Computed values

Compound; Space group; System; expt.; Theory; Result
Ti5Ta; P-62m, No. 189; -; -; PBEsol; "a-axis length 5.016 Å; unit-cell parameter c 4.664 Å; crystallographic density D_x 6.866 g/cm^3; average nearest-neighbor distance ⟨d_NN⟩ 2.867 Å; minimum atomic pair distance r_min 2.865 Å"
hexagonal close-packed Li; -; -; a = 3.111 Å (alpha, hcp (Mg type), below 72 K), density = 0.544 g/cm³ (hcp, 78 K, X-ray diffraction); PBEsol; "a-axis length 3.058 Å; unit-cell parameter c 4.984 Å; crystallographic density D_x 0.571 g/cm^3; average nearest-neighbor distance ⟨d_NN⟩ 3.054 Å; average distance d_avg from Li to the 12 nearest atoms 3.056 Å"
Y3ZrAs4; Cmmm, No. 65; P_{As} defect (next to 4 Y and 2 Zr), 1/16 substitution; -; r2SCAN; "a-axis length 8.093 Å; unit cell dimension b 11.40 Å; unit-cell parameter c 4.030 Å; mean dopant-site bond length (CN = 6) 2.812 Å; volume change per atom -0.474 %"
CaMgRuH6; F-43m, No. 216; Be_{Mg} defect, 1/8 substitution; -; r2SCAN; "a-axis length 6.939 Å; mean dopant-site bond length (CN = 12) 2.375 Å; volume change per atom 1.430 %"
CoSn2; I4/mcm, No. 140; Hf_{Co} defect, 1/8 substitution; -; r2SCAN; "a-axis length 6.440 Å; unit-cell parameter c 5.465 Å; mean dopant-site bond length (CN = 10) 2.859 Å; volume change per atom 4.843 %"
Zr2Cu2P3; P-1, No. 2; -; -; r2SCAN; "a-axis length 3.673 Å; unit cell dimension b 6.999 Å; unit-cell parameter c 9.228 Å"
AuCu4Zn4; I4/mmm, No. 139; -; -; r2SCAN; "a-axis length 7.920 Å; unit-cell parameter c 3.762 Å"
Rb2NaInI4; P2/m; Zn substituting for In, 1 in 4; -; HSE06; "a-axis length 8.687 Å; unit cell dimension b 4.979 Å; unit-cell parameter c 8.672 Å; mean dopant-site bond length (CN = 6) 3.291 Å; volume change per atom -2.177 %"
NbIr; Pmma, No. 51; Cu_{Nb} defect (site 2 of 2), 1/12 substitution; -; r2SCAN; "a-axis length 13.66 Å; unit cell dimension b 2.852 Å; unit-cell parameter c 4.821 Å; mean dopant-site bond length (CN = 12) 2.781 Å; volume change per atom -1.341 %"
Nb6MnAl; Pm-3, No. 200; Cr_{Mn} defect, 1/4 substitution; -; r2SCAN; "a-axis length 5.124 Å; mean dopant-site bond length (CN = 12) 2.857 Å; volume change per atom 0.247 %"
ordered Zn0.5Cd0.5Te; R3m, No. 160; -; -; r2SCAN; "a-axis length 4.470 Å; unit-cell parameter c 22.07 Å"
Hf3ZnO; Cmcm; -; -; r2SCAN; "a-axis length 3.351 Å; unit cell dimension b 11.06 Å; unit-cell parameter c 8.727 Å; crystallographic density D_x 12.66 g/cm^3; average nearest-neighbor distance ⟨d_NN⟩ 2.358 Å; minimum atomic pair distance r_min 2.254 Å"